Calculated properties

* thermal ALD of Mo on Mo(110) using CpMo(CO)3H followed by O2, doses: 10 Pa for 2 s then 100 Pa for 10 s, with 5 s purges: a mean-field microkinetic model on RPBE//rev-vdW-DF2 (worse than guessing on published processes) (remark: this model missed its lab check; the model has no sink for the precursor's carbon, so any that stays limits growth; saturation is unsure, as dense layers rebuild the surface; self-limited growth, with solid Mo4O11 favoured; growth that counts as self-limited may still rise with the dose) net GPC (Mo, 300 °C) 6.3 atoms/nm²